Compound, Symmetry, Theory, Remark, Result
B1 Cr1 O3, "Pnma, #62", HSE06, -, theoretical electronic band gap 4.0 eV
CaPbSb2O7, Imma, r2SCAN, -, K0 155 GPa
Al6 Ir1 Ni6 Si2, "R-3m, #166", OFR2, -, ΔHf -0.6 eV/atom
Mg1 N1 O1 Ti1, "P4/nmm, #129", r2SCAN, -, ΔHf -2.4 eV/atom
Er1 Ho1 Os4, "P6_3mc, #186", r2SCAN+rVV10, -, V/N 17 Å3/atom
C1 Ge1 Th2, "R-3m, #166", r2SCAN+rVV10, -, V/N 23 Å3/atom
Bi12ZnO20, I23, r2SCAN, the magnetic order is undecided, largest atom-resolved magnetic moment 0.12 Bohr magnetons; Js 0.04 T; magnitude of the spin polarization at the Fermi level 56 %; energy by which FM order is favored over the best competing order 2 meV per magnetic atom
HfMo6S14I4Br2Cl6, C2/m, r2SCAN+D4, -, K0 16 GPa
Cu1 S3 Sr1 Tm1, "Cmcm, #63", r2SCAN, -, ΔHf -2.0 eV/atom
Cr2 In2 N5 Ti4, "P-3m1, #164", r2SCAN, -, K0 157 GPa
Cl2 La2 O7 Ti1 W1, "P4_2/m, #84", r2SCAN, -, net magnetization 0.0 μB per atom
Hf2 In1(10-12) surface, "P6_3/mmc, #194", r2SCAN, -, E_surf 1.6 J m⁻²
inverse spinel Zn2SnO4, "P4_122, #91", HSE06, -, theoretical electronic band gap 3.3 eV
C9 F6 Na1 Sc7 Ta4 W1, "Cm, #8", r2SCAN, -, ΔHf -1.7 eV/atom
In2 Pd1 Pt1, "P-3m1, #164", r2SCAN, -, ΔHf -0.5 eV/atom
Al2GeSe, Pna21, HSE06, -, V/N 24 Å3/atom
O6 Te1 Zr2, "P2_1/c, #14", r2SCAN, -, crystallographic density Dx 5.88 g/cm3; energy relative to the most stable decomposition products 39 meV/atom; cohesive energy Ec 6.23 eV/atom
CsSi, I41/a, r2SCAN+rVV10, -, crystallographic density Dx 3.17 g/cm3; energy relative to the most stable decomposition products 69 meV/atom; cohesive energy Ec 2.92 eV/atom
Mg8 Mo15 O56 Pt1, "P1, #1", HSE06, -, crystallographic density Dx 3.43 g/cm3
Cu1 O6 Ru1 Ti1, "Pc, #7", r2SCAN, -, crystallographic density Dx 5.62 g/cm3; energy relative to the most stable decomposition products 36 meV/atom; cohesive energy Ec 5.21 eV/atom
C2 Sc1 Ta1, "I4_1/amd, #141", r2SCAN, -, net magnetization 0.0 μB per atom
As2 Ga1 Ge1 Rh4, "Pm, #6", r2SCAN+rVV10, -, crystallographic density Dx 9.67 g/cm3; energy relative to the most stable decomposition products 31 meV/atom; cohesive energy Ec 5.16 eV/atom; Fermi-level density of states 0.28 per eV per atom
Ir15 La16 O48 Sm1, "P-1, #2", r2SCANh, 4f levels left out, theoretical electronic band gap 2.0 eV
Hf5 Hg3 Re3, "P4/mmm, #123", r2SCAN, -, net magnetization 0.0 μB per atom
Bi2 F24 O8 Sn1 Zn13, "P2/m, #10", r2SCAN+rVV10, -, G-modulus 44 GPa; Young's modulus E 118 GPa
Li1 Nb1 O6 Sr3, "R-3c, #167", PBEsol, -, net magnetization 0.0 μB per atom
Au3 Pb7 Pt7 Sc3 Sn3 Th7, "R3m, #160", r2SCAN+rVV10, -, V/N 25 Å3/atom
InGeI3, Pnma, r2SCAN+rVV10, -, K0 18 GPa
B24 Ba70 K3 O72 P23, "P-3m1, #164", r2SCAN, -, net magnetization 0.0 μB per atom
Al2 Cu1 La2 Nd1 O9, "P-3c1, #165", r2SCAN, 4f levels left out, theoretical electronic band gap 1.2 eV
Na2Si25C24H15I, "P1, #1", HSEsol, -, theoretical electronic band gap 3.6 eV
Hg10 Pb1 S8 Tc1 Te4, "P1, #1", r2SCAN+rVV10, -, crystallographic density Dx 7.59 g/cm3; energy relative to the most stable decomposition products 177 meV/atom; cohesive energy Ec 2.28 eV/atom